Sc2In2AlN5 (R3m), R3m order with 25% unlike pairs / r²SCAN / density 6.110 g/cm3 / average nearest-neighbor distance 2.219 Å
Ag2 Sn1 Te4 Ti1 (Fmm2) / PBEsol / density 5.736 g/cm3 / average nearest-neighbor distance 2.684 Å / a-axis lattice constant 8.851 Å / cell length b 9.566 Å / lattice parameter c 12.21 Å / mean bond length between the Ti site and its 4 nearest neighbours 2.608 Å
C2 Co1 Pd5 (C2) / r²SCAN / density 10.21 g/cm3 / average nearest-neighbor distance 1.967 Å / a-axis lattice constant 8.466 Å / cell length b 5.026 Å / lattice parameter c 5.653 Å / lattice parameter β (conventional cell) 123.8 °
ordered Hf3Al0.5Ga0.5N (Amm2) / r²SCAN / density 12.12 g/cm3 / average nearest-neighbor distance 2.351 Å / a-axis lattice constant 8.754 Å / cell length b 3.316 Å / lattice parameter c 11.29 Å / mean bond length between the Hf site and its 2 nearest neighbours 2.241 Å
Ta8Ni3Pt (Ibam) / r²SCAN / density 15.74 g/cm3 / average nearest-neighbor distance 2.551 Å / a-axis lattice constant 8.848 Å / cell length b 9.822 Å / lattice parameter c 8.834 Å
As1 Mn1 (Pnma) / PBEsol / density 7.952 g/cm3 / average nearest-neighbor distance 2.331 Å / a-axis lattice constant 5.406 Å / cell length b 3.366 Å / lattice parameter c 5.962 Å / mean bond length between the As site and its 8 nearest neighbours 2.535 Å [measured: As1 Mn1 (P63/mmc): density = 6.18 g/cm³]
N6 Sr1 (P2_1/m) / PBEsol / density 2.906 g/cm3 / average nearest-neighbor distance 1.392 Å / a-axis lattice constant 5.290 Å / cell length b 4.011 Å / lattice parameter c 9.356 Å / lattice parameter β (conventional cell) 98.81 ° [measured: N6 Sr1 (Fddd): density = 2.73 g/cm³]
Al2 O3 (Pbcn) / r²SCAN / density 4.081 g/cm3 / average nearest-neighbor distance 1.857 Å / a-axis lattice constant 7.012 Å / cell length b 4.796 Å / lattice parameter c 4.935 Å / mean bond length between the Al site and its 6 nearest neighbours 1.924 Å [measured: Al2 O3 (phase not stated): density = 3.98 g/cm³]
Fe5 Ga1 (P-3m1) / r²SCAN / density 8.049 g/cm3 / average nearest-neighbor distance 2.474 Å / a-axis lattice constant 4.067 Å / lattice parameter c 5.025 Å / mean bond length between the Ga site and its 8 nearest neighbours 2.519 Å
Bi2 Ga1 S6 Sb1 (R3m) / r2SCAN+D3(BJ) / density 5.615 g/cm3 / average nearest-neighbor distance 2.661 Å / a-axis lattice constant 3.856 Å / lattice parameter c 55.23 Å / average distance from the S site to its first coordination shell 2.741 Å
Al3 Ga2 N1 P4 (R3m) / r²SCAN / density 3.262 g/cm3 / average nearest-neighbor distance 2.216 Å / a-axis lattice constant 3.721 Å / lattice parameter c 45.64 Å / mean bond length between the P site and its 4 nearest neighbours 2.323 Å
C5 Mo2 W1 Zr2 (R3m) / r²SCAN / density 9.042 g/cm3 / average nearest-neighbor distance 2.226 Å / a-axis lattice constant 3.188 Å / lattice parameter c 38.70 Å / mean bond length between the Zr site and its 6 nearest neighbours 2.316 Å
Pu1 Sb1 (P6_3/mmc) / PBEsol / density 10.12 g/cm3 / average nearest-neighbor distance 3.107 Å / a-axis lattice constant 4.396 Å / lattice parameter c 7.172 Å / d_min(Pu–any atom) 3.107 Å [measured: Pu1 Sb1 (fcc, Fm-3m): density = 9.86 g/cm³]
alpha-cristobalite-like CO2 (P4_12_12) / PBEsol / density 3.219 g/cm3 / average nearest-neighbor distance 1.374 Å / a-axis lattice constant 4.029 Å / lattice parameter c 5.596 Å / mean bond length between the C site and its 4 nearest neighbours 1.396 Å [measured: CO2 (solid, Pa-3): density = 1.56 g/cm³ (solid)]
Mg3 N3 P1 (P6_3/mmc) / PBEsol / density 2.659 g/cm3 / average nearest-neighbor distance 1.872 Å / a-axis lattice constant 3.525 Å / lattice parameter c 16.94 Å / mean bond length between the P site and its 2 nearest neighbours 1.640 Å
Ba2 O1 Se3 Si1 (P2_1/m) / HSE06 / density 4.278 g/cm3 / average nearest-neighbor distance 2.254 Å / a-axis lattice constant 6.806 Å / cell length b 7.033 Å / lattice parameter c 9.308 Å / lattice parameter β (conventional cell) 104.5 °
Co1 Mn2 Pd3 Pt2 (Amm2) / r²SCAN / density 12.52 g/cm3 / average nearest-neighbor distance 2.670 Å / a-axis lattice constant 3.876 Å / cell length b 7.937 Å / lattice parameter c 7.574 Å / mean bond length between the Pd site and its 12 nearest neighbours 2.743 Å
Fe1 Ni2 Pt12 (I4/m) / PBEsol / density 19.48 g/cm3 / average nearest-neighbor distance 2.689 Å / a-axis lattice constant 6.085 Å / lattice parameter c 11.57 Å / mean bond length between the Fe site and its 12 nearest neighbours 2.714 Å
ordered NaTa0.75Nb0.25O3 (Im-3m) / HSE06 / density 6.250 g/cm3 / average nearest-neighbor distance 2.131 Å / a-axis lattice constant 7.877 Å / mean bond length between the Na site and its 12 nearest neighbours 2.785 Å
Au1 Cd1 Mg2 Zn4 (Pm) / r²SCAN / density 7.152 g/cm3 / average nearest-neighbor distance 2.618 Å / a-axis lattice constant 4.285 Å / cell length b 6.966 Å / lattice parameter c 5.266 Å / lattice parameter β (conventional cell) 113.8 °
Hf2 S8 Ta1 V1 (P3m1) / r2SCAN+rVV10 / density 5.724 g/cm3 / average nearest-neighbor distance 2.481 Å / a-axis lattice constant 3.489 Å / lattice parameter c 23.26 Å / mean bond length between the V site and its 6 nearest neighbours 2.414 Å
Ga1 Hg1 V1 Zn1 (I4/mmm) / r²SCAN / density 10.23 g/cm3 / average nearest-neighbor distance 2.719 Å / a-axis lattice constant 7.795 Å / lattice parameter c 8.263 Å
SrSc2TiO6 (P4/mmm) / HSE06 / density 4.307 g/cm3 / average nearest-neighbor distance 2.115 Å / a-axis lattice constant 3.918 Å / lattice parameter c 8.071 Å / mean bond length between the Ti site and its 12 nearest neighbours 2.597 Å
FeN (I4/mmm) / PBEsol / density 7.083 g/cm3 / a-axis lattice constant 2.855 Å / lattice parameter c 4.018 Å / mean bond length between the Fe site and its 6 nearest neighbours 2.015 Å
S2 Se2 Sn1 Ti1 (P-3m1) / rev-vdW-DF2 / density 4.797 g/cm3 / average nearest-neighbor distance 2.576 Å / a-axis lattice constant 3.613 Å / lattice parameter c 11.90 Å / mean bond length between the Ti site and its 6 nearest neighbours 2.576 Å
Ca2MgHg4Ga3 (P-4m2) / r²SCAN / density 8.098 g/cm3 / average nearest-neighbor distance 2.800 Å / a-axis lattice constant 4.423 Å / lattice parameter c 11.70 Å / average distance from the Hg site to its first coordination shell 2.732 Å
ordered Mg0.25Cd0.75Te (Pmm2) / HSE06 / density 5.186 g/cm3 / average nearest-neighbor distance 2.818 Å
Co1 Fe3 Hf4 (Pmmm) / PBEsol / density 13.15 g/cm3 / average nearest-neighbor distance 2.677 Å / a-axis lattice constant 3.093 Å / cell length b 4.385 Å / lattice parameter c 8.759 Å / mean bond length between the Co site and its 14 nearest neighbours 2.862 Å
C10H8As3O6Ta (C2) / r2SCAN+D3(BJ) / density 2.793 g/cm3 / average nearest-neighbor distance 1.298 Å / a-axis lattice constant 10.05 Å / cell length b 14.65 Å / lattice parameter c 6.529 Å / lattice parameter β (conventional cell) 128.9 °
CsCl-type IrAl, uniaxial strain ε = +1% along [110] / r²SCAN / density 13.50 g/cm3 / average nearest-neighbor distance 2.587 Å / minimum distance from Ir to its nearest neighbors 2.587 Å / largest Ir–ligand distance in the first coordination shell 2.608 Å / mean transverse strain ε_trans -0.259 % [measured: unstrained IrAl (Pm-3m): density = 13.709 g/cm³ (X-ray)]
Mo2 S2 Se4 Sn1 (P3m1) / r2SCAN+rVV10 / density 5.943 g/cm3 / average nearest-neighbor distance 2.540 Å / a-axis lattice constant 3.488 Å / lattice parameter c 18.32 Å / mean bond length between the Mo site and its 6 nearest neighbours 2.541 Å
Al1 Lu4 N1 O8 Si1 (P2_1/c) / PBEsol / density 7.802 g/cm3 / average nearest-neighbor distance 1.897 Å / a-axis lattice constant 7.422 Å / cell length b 10.20 Å / lattice parameter c 10.69 Å / lattice parameter β (conventional cell) 109.2 °